Computed values

FeB-type HfSi; r2SCAN meta-GGA; N(E) within ~0.4 eV of EF 0.251 states/eV per atom
YZr2N3 in I4/mmm; TM; N(E) within ~0.2 eV of EF 0.272 states/eV per atom
Y4ZnAl3 in P4/mmm, No. 123; HSE06 hybrid DFT; N(E) within ~0.4 eV of EF 0.361 states/eV per atom; isotropic shear modulus μ (Hill approximation) 38.66 GPa; isotropic Young's modulus in the Voigt–Reuss–Hill (VRH) scheme 96.93 GPa; C11 92.88 GPa; C12 46.62 GPa; C13 58.04 GPa
(110) tetragonal CeC2 surface, 13.1 Å thick film; MACE-MPA-0 (machine-learned potential); surface energy σ 0.83 J m⁻²
Sc3GaO6 in R-3, No. 148, Pb_{Sc} defect, 1-in-12 replacement; DFT-LDA; total spin magnetic moment of the cell 0.909 μB; largest local magnetic moment (spin contribution) 0.223 μB
Ag7Zn2Ga2 in Imm2, (010) surface, 11.7 Å film; HSE06 hybrid DFT; computed energy gap 0.00 eV
Sc8C2N3 in C2/m, P substituting for C, 1 in 4; BEEF-vdW; N(E) within ~0.4 eV of EF 0.533 states/eV per atom
Nb4MoCN4 in P3m1, No. 156, N_{C} (q = 0) defect, supercell size: 40 atoms, reference: pure elements; MS-PBEl (remark: doubtful: it includes the strain energy of another functional's geometry); defect formation enthalpy ΔHf -0.82 eV